According to the study of adsorption in HSE06 (starting from r²SCAN's structures), the (100) surface of SrCdHf2O6 [P42/nmc] has an E_ads(F) from HSE06 of 0.37 eV.
According to the study of adsorption in HSE06 (starting from r²SCAN's structures), BaAl2ZrO6(001) surface [P-1] has an E_ads(F) from HSE06 of 2.40 eV.
According to the study of adsorption in HSE06 (starting from r²SCAN's structures), ordered Hf0.75Zr0.25O2(112) surface [I-42m] (remark: on one of two sides that nearly tie) has an E_ads(F) from HSE06 of 0.77 eV.
At the the study of adsorption in HSE06 (starting from r²SCAN's structures) level, Sr2Zr3O8(100) surface [C2/m] shows an E_ads(F) from HSE06 of 1.88 eV.
According to the study of adsorption in HSE06 (starting from r²SCAN's structures), calcium zirconate(0001) surface [R-3] has an E_ads(F) from HSE06 of 1.67 eV.
At the the study of adsorption in HSE06 (starting from r²SCAN's structures) level, SrBe4O5(001) surface [C2] shows an E_ads(F) from HSE06 of 1.95 eV.
According to the study of adsorption in HSE06 (starting from r²SCAN's structures), Ca6Y2O9(0001) surface [P-3m1] has an E_ads(F) from HSE06 of 2.20 eV.
According to the study of adsorption in HSE06 (starting from r²SCAN's structures), BaLu2O4(100) surface [Pnma] has an E_ads(F) from HSE06 of -0.24 eV.
At the the study of adsorption in HSE06 (starting from r²SCAN's structures) level, BaAl2HfO6(001) surface [P-1] (slab: large) shows an E_ads(F) from HSE06 of 2.40 eV.
At the the study of adsorption in HSE06 (starting from r²SCAN's structures) level, θ-alumina(100) surface [C2/m] shows an E_ads(F) from HSE06 of 2.54 eV.